Within SevenNet-0 (machine-learned potential), the (101) surface of OsAl2 (I4/mmm) (8.9 Å film) is found to have a specific surface energy of 1.80 J/m². TiAl5(010) surface (C2/m, #12) (slab thickness = 17.1 Å) was studied in DFT-HSE06 (remark: doubtful: it includes the strain energy of another functional's geometry), where its specific surface energy equals 0.84 J/m². V4NiGa(100) surface (Cmmm, #65) (slab thickness = 7.8 Å) was studied in r2SCAN+rVV10, where its specific surface energy equals 2.73 J/m². Within DFT-r2SCAN, CsNa2H2F(010) surface (Immm, #71) (slab thickness = 9.2 Å) is found to have a specific surface energy of 0.25 J/m². PdAu6In2(100) surface (C2/m, #12) (slab thickness = 8.9 Å) was studied in PET-OMat-S (machine-learned potential), where its specific surface energy equals 0.76 J/m². The (10-10) surface of Y2IrGa3 (P63/mmc) (14.1 Å film) was studied in DFT-HSE06 (remark: doubtful: it includes the strain energy of another functional's geometry), where its specific surface energy equals 1.24 J/m². The (11-20) surface of BeZn2SeTe2 (P3m1) (4.1 Å film) was studied in DFT (LDA) (remark: doubtful: it includes the strain energy of another functional's geometry), where its specific surface energy equals 0.48 J/m². Within MACE-MPA-0 (machine-learned potential), ordered Ba0.5Sr0.5RuO3(100) surface (I-42m, #121) (slab thickness = 8.3 Å) is found to have a specific surface energy of 0.99 J/m². Within r2SCAN+rVV10, the (110) surface of ScNi2Ga (Fm-3m) (6.3 Å film) is found to have a specific surface energy of 1.75 J/m². LuPtAl(010) surface (Pnma, #62) (slab thickness = 8.7 Å) was studied in r2SCAN+SOC (remark: doubtful: it includes the strain energy of another functional's geometry), where its specific surface energy equals 1.70 J/m². Within PBEsol+D3(BJ), CaZnP(100) surface (C2/m, #12) (slab thickness = 9.6 Å) (remark: doubtful: it includes the strain energy of another functional's geometry) is found to have a specific surface energy of 1.38 J/m². Ti2Si(10-10) surface (P-62m, #189) (slab thickness = 11.8 Å) was studied in DFT-r2SCAN, where its specific surface energy equals 2.47 J/m². Within DFT-HSE06, ordered In0.6Ga0.4P0.6Sb0.4(010) surface (Cm, #8) (slab thickness = 4.2 Å) is found to have a specific surface energy of 0.42 J/m². CaNi2In2(100) surface (I4/mmm, #139) (slab thickness = 4.3 Å) was studied in DFT-HSE06 (remark: doubtful: it includes the strain energy of another functional's geometry), where its specific surface energy equals 0.93 J/m². Within SevenNet-0 (machine-learned potential), ordered In0.25Al0.75N(11-20) surface (R3m, #160) (slab thickness = 8.0 Å) is found to have a specific surface energy of 1.52 J/m². Within DFT-PBEsol, the (100) surface of PdZn3 (I4/mmm) (5.7 Å film) is found to have a specific surface energy of 1.39 J/m². Sc5AlN6(010) surface (Cmmm, #65) (slab thickness = 6.6 Å) was studied in PET-OMAD-S (machine-learned potential), where its specific surface energy equals 1.23 J/m². CaCo2Si2(100) surface (I4/mmm, #139) (slab thickness = 11.5 Å) was studied in DFT-HSE06 (remark: doubtful: it includes the strain energy of another functional's geometry), where its specific surface energy equals 2.05 J/m². A (0001) slab of calcium zirconate (CaZrO3) (R-3, #148) (slab thickness = 10.1 Å) was studied in DFT (LDA) (remark: doubtful: it includes the strain energy of another functional's geometry), where its specific surface energy equals 1.10 J/m². Within LAK, MgHg2SeTe2(010) surface (Cm, #8) (slab thickness = 9.0 Å) (remark: doubtful: it includes the strain energy of another functional's geometry) is found to have a specific surface energy of 0.22 J/m². The (100) surface of BaMg2As2 (I4/mmm) (8.6 Å film) was studied in DFT (LDA) (remark: doubtful: it includes the strain energy of another functional's geometry), where its specific surface energy equals 0.98 J/m². TaNi4Ga(100) surface (C2/m, #12) (slab thickness = 8.5 Å) was studied in DFT-HSE06 (remark: doubtful: it includes the strain energy of another functional's geometry), where its specific surface energy equals 1.94 J/m². Zr4VN4(101) surface (I4/m, #87) (slab thickness = 7.6 Å) was studied in r2SCAN+rVV10 (remark: doubtful: it includes the strain energy of another functional's geometry), where its specific surface energy equals 2.62 J/m². Ti6MoCu(100) surface (I4/mmm, #139) (slab thickness = 4.3 Å) was studied in DFT-HSE06 (remark: doubtful: it includes the strain energy of another functional's geometry), where its specific surface energy equals 1.82 J/m².